CuGaOS (space group P21/c), (001) surface, 14.7 Å film
functional: HLE16
ionization energy: 6.5 eV

La<sub>2</sub>SbSe (space group R-3m), (11-20) surface plane, film 11.1 angstroms in thickness
functional: LDA
remark: doubtful: it includes the strain energy of another functional's geometry
surface energy: 1.1 J/m2